compound & space group & system & method & result \\
\hline
Gd₅V₂O₁₂ & C2 & neutral Vac_{O} (site 6 of 6), calculated in a cell of 38 atoms & DFT-PBEsol & total magnetization of the cell 74 μ_B; largest local magnetic moment (spin contribution) 6.862 μ_B \\
Ti₃Se₅ & P1̄ & P_{Se} (site 3 of 5), substituted fraction x = 1/20 & PET-OMat-S (machine-learned potential) & substitutional energy 0.82 eV \\